Formula & Space group & Case & Method & Remark & Result \\
\hline
wurtzite GaN & P63mc & Sn on Ga's site next to a vacancy of N, net spin 0 μB at charge +2 and 1 μB at charge +1 & HISS & such values missed their lab check & E$_{em}$ for electron capture at q = +2 (vertical, if radiative) 0.31 eV; vertical optical transition energy for electron ionization at q = +1 1.81 eV; photon energy of vertical emission on hole capture at charge +1, if radiative 2.24 eV; vertical photoionization energy for hole emission from charge state +2 3.75 eV \\
amorphous Al2O3 with 7.2 OH per nm² & - & reaction C6H6O3P* + H* → PhPO3H2 at a full inhibitor layer of phenylphosphonic acid (bound by PhPO3H2 + OH* → PC6H6O3* + H2O; 3.6 per nm²), 1.11 nm² cell & rev-vdW-DF2//r2SCAN+rVV10 & r2SCAN+rVV10 missed its lab check on layers' densities and losses; one patch of a glass that a learned potential made; other bonds change too; the slab has a lower form & reaction energy before product desorption 1.51 eV; ΔE$_{rxn}$ to the separated products 3.84 eV; E$_{des}$ of the gaseous product 2.33 eV \\
polar orthorhombic HfO$_2$ (space group 29) with a cation-site Ti fraction of 6.25% & - & (111)-oriented film at +1% biaxial strain, single Hf$_{30}$Ti$_2$O$_{64}$ special quasirandom structure, lowest unconstrained polarization-switching path found for 32 formula units & r2SCAN meta-GGA & not checked against measurements & energy barrier to polarisation reversal, ΔE$_b$ 32.8 meV per formula unit \\
HfO$_2$ on InGaZn$_4$O$_7$ (both amorphous) & - & Zn atom (bonded to 5 O at 2.04 to 2.17 Å; 1.7 Å into the amorphous HfO2 from the interface) in a stack & HSE06 hybrid DFT & one small model of the interface & q$_{IAO}$(Zn) in the ground state 1.54 e \\
3C-SiC & F-43m & Y on C's site, charge +3, Y relaxed off the site, no free-carrier scattering, 1e20 defects/cm³ & PBEsol (partly with r2SCAN force constants) + T-matrix and Boltzmann transport & the same calculation in r2SCAN missed its lab check on dopants that give free carriers; the defect's scattering is probably a little low; may not be converged in the phonon mesh; from a small supercell, whose images affect the defect strongly & decrease in the lattice contribution to the thermal conductivity at 300 K 72 %; excess thermal resistivity at 300 K 5.3 m K/kW \\
the reaction cyclo[C(CH2CH3)(SiI3)CHCHCHCH]* → cyclo[C(CH2CH3)(SiI2)CHCHCHCH]* + I* on Ru/Si-terminated CsCl-type RuSi(110) & - & - & harmonic transition-state theory on RPBE//rev-vdW-DF2 & the reactant is unbound in this method, so this means little & log10 of the forward rate constant in s⁻¹ at 200 °C 7.6; log10 of the forward rate constant in s⁻¹ at 300 °C 8.5; log10 of the forward rate constant in s⁻¹ at 400 °C 9.1 \\
amorphous 2:1:2 indium-gallium-zinc oxide & - & O atom (bonded to 2 In and 2 Zn; 2.64 Å from the defect) at an O vacancy (charge +2; the missing O was bonded to 3 In; nearest metals In at 2.2 Å, In at 2.9 Å, In at 3.0 Å, Zn at 3.1 Å and Ga at 3.6 Å) & r2SCAN meta-GGA & such values missed their lab check; a learned potential made the glass & ¹⁷O quadrupolar coupling constant C_Q 3.03 MHz; quadrupole asymmetry parameter η 0.60 \\
free-standing HfO$_2$ slab (parent phase: polar orthorhombic Pca21, orientation: (011), cation layers: 8) & - & polar axis along c, each face with 1 × (2 N substituted for 3 O) per 37 Å² surface cell & r2SCAN+rVV10 & not checked against measurements & ⟨q$_{Bader}$⟩ of cations in cation layer 7 (numbered from the surface that P points to) 2.56 e; ⟨q$_{Bader}$⟩ of cations in cation layer 8 (numbered from the surface that P points to) 2.51 e \\
gaseous MoF4(SH) & - & name: tetrafluoro(sulfanyl)molybdenum & ωB97M-V//ωB97X-D3(BJ) & not checked against measurements & adiabatic electron affinity (AEA) 3.03 eV \\
Cu$_2$O(100) with 5.6 bridging OH/nm² (model of native copper oxide) & - & tetrakis(dimethylamido)hafnium adsorbed on a full inhibitor layer of bis(dimethylamino)dimethylsilane (bound by SiMe2(NMe2)2 + H* → SiC4H12N* + C2H7N; 1.4 per nm²), less one molecule per cell,, surface cell area 1.43 nm², p = 10 Pa & transition-state theory on HSE06-D3(BJ)//r2SCAN+rVV10 & not checked against measurements; with estimated vibrations & log₁₀ of the equilibrium fractional surface coverage of the undissociated molecule at 250 °C, reactions excluded -3.5 \\
amorphous SiO2 with 4.1 OH per nm² & - & C atom (in a molecule with no bond to the surface; bonded to H, 2 C and Zr; one of 5 alike) of intact adsorbed ZrCp(NMe2)3, coverage 0.69 per nm² & r2SCAN ΔSCF on r2SCAN+rVV10 geometries & not checked against measurements; one small patch, and a learned potential made the glass; the surface is metastable, as it has a lower form; at best metastable, as a reacted form is lower & core-level C 1s binding-energy shift (relative to C bonded to H, 2 C and Zr in gaseous ZrCp(NMe2)3) 0.68 eV; initial-state part of the C 1s shift (relative to C bonded to H, 2 C and Zr in gaseous ZrCp(NMe2)3) 1.16 eV; final-state (screening) part of the C 1s shift (relative to C bonded to H, 2 C and Zr in gaseous ZrCp(NMe2)3) -0.48 eV \\
bare β-Si3N4(0001) & - & Zn atom (in C2H5Zn; bonded to C, and to 3 N and Si of the surface) of reacted ZnEt2 (split into C2H5Zn (on N and Si) and C2H5 (on Si)), coverage 0.67 per nm² & r2SCAN+rVV10 & the surface is metastable, as it has a lower form; other products may be lower & d_Zn-C 2.38 angstrom; shortest Zn–N bond length to the surface 1.95 angstrom; Zn-N bond length to surface (max) 2.27 angstrom; Zn–Si(surf) bond length 2.53 angstrom; height h above the top non-H atom of the adsorbate-free slab 0.4 angstrom \\